[GGA-PBEsol] orthorhombic VW [Cmmm], (100) face, 4.6 Å film: average nearest-neighbor distance ⟨dNN⟩ = 2.513 Å, slab thickness d between the centres of the outermost atoms = 2.717 Å, minimum interatomic distance = 2.504 Å
[r²SCAN] tetragonal SrCaNb2O6 [I-42m], (100) face, 8.4 Å film: average nearest-neighbor distance ⟨dNN⟩ = 2.066 Å, slab thickness d between the centres of the outermost atoms = 7.416 Å, minimum interatomic distance = 1.878 Å
[r²SCAN] Sc3Pd2 [P4/mbm], (100) surface, 7.3 Å film: average nearest-neighbor distance ⟨dNN⟩ = 2.692 Å, slab thickness d between the centres of the outermost atoms = 5.833 Å, minimum interatomic distance = 2.650 Å
[GGA-PBEsol] VPd, (001) thin film, about 12 Å thick, with Ni for the outermost Pd: average nearest-neighbor distance ⟨dNN⟩ = 2.497 Å, height difference Δz between the highest and lowest atoms = 9.649 Å, first-neighbor distance from a substitutional site to the film's host atoms = 2.429 Å
[r²SCAN] tetragonal Nb5IrRh4 [P4/mmm], (110) face, 8.0 Å film: average nearest-neighbor distance ⟨dNN⟩ = 2.671 Å, slab thickness d between the centres of the outermost atoms = 6.011 Å, minimum interatomic distance = 2.610 Å
[GGA-PBEsol] tetragonal In2AsSb [P4/nmm], (100) face, 8.5 Å film: average nearest-neighbor distance ⟨dNN⟩ = 2.799 Å, slab thickness d between the centres of the outermost atoms = 6.322 Å, minimum interatomic distance = 2.632 Å
[r²SCAN] trigonal PdNiAuIn2 [P3m1], (11-20) face, 6.6 Å film: average nearest-neighbor distance ⟨dNN⟩ = 2.610 Å, slab thickness d between the centres of the outermost atoms = 4.877 Å, minimum interatomic distance = 2.513 Å
[r²SCAN] tetragonal Hg3STe2 [I-4m2], (100) face, 8.9 Å film: average nearest-neighbor distance ⟨dNN⟩ = 2.649 Å, slab thickness d between the centres of the outermost atoms = 7.353 Å, minimum interatomic distance = 2.487 Å
[r²SCAN] orthorhombic Hf5ZrRu6 [Cmmm], (010) face, 20.5 Å film: average nearest-neighbor distance ⟨dNN⟩ = 2.751 Å, slab thickness d between the centres of the outermost atoms = 18.39 Å, minimum interatomic distance = 2.631 Å
[r²SCAN] hexagonal Fe3As [P63/mmc], (0001) face, 4.2 Å film: average nearest-neighbor distance ⟨dNN⟩ = 2.483 Å, slab thickness d between the centres of the outermost atoms = 2.625 Å, minimum interatomic distance = 2.432 Å
[GGA-PBEsol] Mg6Ir2Rh, (0001) thin film, about 8 Å thick (on the ordered crystal's own axes), with Ag for the outermost Mg: average nearest-neighbor distance ⟨dNN⟩ = 2.626 Å, height difference Δz between the highest and lowest atoms = 6.783 Å, first-neighbor distance from a substitutional site to the film's host atoms = 2.619 Å
[r2SCAN+D3(BJ)] rhombohedral Sb2S2Te [R3m], atomically thin sheet, 3 layers: average nearest-neighbor distance ⟨dNN⟩ = 2.820 Å, height difference Δz between the highest and lowest atoms = 25.84 Å, avg. interlayer spacing = 9.606 Å
[GGA-PBEsol] cubic HoIn3 [Pm-3m], (111) face, 5.3 Å film: average nearest-neighbor distance ⟨dNN⟩ = 3.041 Å, slab thickness d between the centres of the outermost atoms = 2.795 Å, minimum interatomic distance = 3.018 Å
[GGA-PBEsol] tetragonal MnFe4Ni5 [P4/m], (110) face, 15.6 Å film: average nearest-neighbor distance ⟨dNN⟩ = 2.428 Å, slab thickness d between the centres of the outermost atoms = 14.71 Å, minimum interatomic distance = 2.347 Å
[r²SCAN] orthorhombic Ba2In [Pnma], (010) face, 8.8 Å film: average nearest-neighbor distance ⟨dNN⟩ = 3.506 Å, slab thickness d between the centres of the outermost atoms = 6.385 Å, minimum interatomic distance = 3.426 Å
[HSE] monoclinic SrCaO4 [C2/m], (010) face, 7.1 Å film: average nearest-neighbor distance ⟨dNN⟩ = 1.790 Å, slab thickness d between the centres of the outermost atoms = 4.841 Å, minimum interatomic distance = 1.464 Å
[HSE] monoclinic BaPdO3 [C2/m], (100) face, 4.9 Å film: average nearest-neighbor distance ⟨dNN⟩ = 2.125 Å, slab thickness d between the centres of the outermost atoms = 2.998 Å, minimum interatomic distance = 2.000 Å
[r²SCAN] monoclinic Si3C2Ge [Cm], (010) face, 7.8 Å film: average nearest-neighbor distance ⟨dNN⟩ = 1.772 Å, slab thickness d between the centres of the outermost atoms = 6.553 Å, minimum interatomic distance = 1.397 Å
[GGA-PBEsol] YbFe2 [P63/mmc], (10-10) surface, 8.6 Å film: average nearest-neighbor distance ⟨dNN⟩ = 2.531 Å, slab thickness d between the centres of the outermost atoms = 7.782 Å, minimum interatomic distance = 2.311 Å
[GGA-PBEsol] hexagonal Ce2In [P63/mmc], (11-20) face, 5.4 Å film: average nearest-neighbor distance ⟨dNN⟩ = 2.832 Å, slab thickness d between the centres of the outermost atoms = 3.098 Å, minimum interatomic distance = 2.645 Å
[HSE] double perovskite La2NiTiO6, (010) face, 11.1 Å film: average nearest-neighbor distance ⟨dNN⟩ = 2.018 Å, slab thickness d between the centres of the outermost atoms = 10.30 Å, minimum interatomic distance = 1.813 Å
[r²SCAN] Ta5Ru [P4/mmm], (110) surface, 4.5 Å film: average nearest-neighbor distance ⟨dNN⟩ = 2.617 Å, slab thickness d between the centres of the outermost atoms = 2.239 Å, minimum interatomic distance = 2.535 Å
[r²SCAN] orthorhombic In2PAs [Pca21], (100) face, 3.6 Å film: average nearest-neighbor distance ⟨dNN⟩ = 2.528 Å, slab thickness d between the centres of the outermost atoms = 2.550 Å, minimum interatomic distance = 2.494 Å
[r²SCAN] tetragonal ZrGaSe [P4/nmm], (100) face, 5.5 Å film: average nearest-neighbor distance ⟨dNN⟩ = 2.638 Å, slab thickness d between the centres of the outermost atoms = 3.894 Å, minimum interatomic distance = 2.551 Å
[GGA-PBEsol] AgCl [P42/mnm], (100) surface, 7.1 Å film: average nearest-neighbor distance ⟨dNN⟩ = 2.472 Å, slab thickness d between the centres of the outermost atoms = 4.379 Å, minimum interatomic distance = 2.447 Å
[r²SCAN] alpha-Sr2VO4, (100) face, 5.7 Å film: average nearest-neighbor distance ⟨dNN⟩ = 2.099 Å, slab thickness d between the centres of the outermost atoms = 4.002 Å, minimum interatomic distance = 1.848 Å
[GGA-PBEsol] trigonal Fe5Ge [P-3m1], (11-20) face, 4.0 Å film: average nearest-neighbor distance ⟨dNN⟩ = 2.370 Å, slab thickness d between the centres of the outermost atoms = 2.505 Å, minimum interatomic distance = 2.347 Å
[r²SCAN] tetragonal FrCuF3 [I4/mcm], (100) face, 6.6 Å film: average nearest-neighbor distance ⟨dNN⟩ = 2.083 Å, slab thickness d between the centres of the outermost atoms = 5.449 Å, minimum interatomic distance = 1.817 Å
[r²SCAN] orthorhombic ScNiGa2 [Cmcm], (010) face, 4.7 Å film: average nearest-neighbor distance ⟨dNN⟩ = 2.530 Å, slab thickness d between the centres of the outermost atoms = 3.074 Å, minimum interatomic distance = 2.442 Å
[r²SCAN] BaSr2Pd [Cmcm], (001) surface, 5.2 Å film: average nearest-neighbor distance ⟨dNN⟩ = 3.143 Å, slab thickness d between the centres of the outermost atoms = 3.790 Å, minimum interatomic distance = 3.095 Å
[r²SCAN] Mg3Y3IrPt2 [P-62m], (10-10) surface, 18.9 Å film: average nearest-neighbor distance ⟨dNN⟩ = 2.791 Å, slab thickness d between the centres of the outermost atoms = 17.52 Å, minimum interatomic distance = 2.654 Å
[r²SCAN] Pt2Pd2Sn [C2/m], (110) surface, 10.2 Å film: average nearest-neighbor distance ⟨dNN⟩ = 2.720 Å, slab thickness d between the centres of the outermost atoms = 9.099 Å, minimum interatomic distance = 2.677 Å